DFT results

(102) C11b niobium disilicide surface
functional: DFT-r2SCAN
specific surface energy: 1.94 J/m^2

Y4Si2O7N2 (space group P21/c)
functional: DFT-r2SCAN
mean atomic volume: 13.4 Å3/atom

Mg3ZnS4 (space group Pmn21), Li on Zn's site
functional: the study of a defect (r2SCAN, against HSE06's band edges, with one trapped carrier's self-interaction removed)
energy of formation of the defect with the Fermi energy at the gap centre, in the growth limit that favours it: 0.05 eV

(10-14) Zr2CN surface (space group R-3m, no. 166)
functional: DFT-r2SCAN
specific surface energy: 1.60 J/m^2

Ca7BeMn8Te8O48 (space group P3, no. 143)
functional: r2SCAN+U
remark: the magnetic order is undecided
max. atomic moment: 2.61 μB
saturation magnetisation μ_0M_s: 0.00 T
energy by which FM order is favored over the best competing order: -2 meV per magnetic atom

LiGdZn2N16H32Cl8 (space group P2/m, no. 10)
functional: r2SCAN+rVV10
shear modulus μ: 14 GPa
Young's modulus: 35 GPa

(001) Sr2HfGeO6 surface (space group I4/m, no. 87)
functional: DFT-r2SCAN
remark: from the mean of two faces 2.0 eV apart; about 1.9 eV more on a face of like energy
semilocal EA: -0.10 eV
semilocal ionisation potential IP = E_vac − E_V: 5.15 eV

TlNi2GeO3(AsO4) (space group R-3, no. 148)
functional: r2SCAN+U+rVV10
energy by which FM order is favored over the best competing order: -3 meV per magnetic atom

Mn5GaN2 (space group Cmmm), (010) surface
functional: DFT-r2SCAN
WF: 3.78 eV

Be7PbGe8P16 (space group P-4, no. 81)
functional: r2SCANh
total magnetic moment per atom: 0.00 μB per atom

Ba3PdHf2O9 (space group P-3m1, no. 164)
functional: r2SCANh
computed E_gap: 3.15 eV

Na2LuBiTe4 (space group R-3m, no. 166)
functional: r2SCAN+rVV10
ΔE_f: -1.06 eV per atom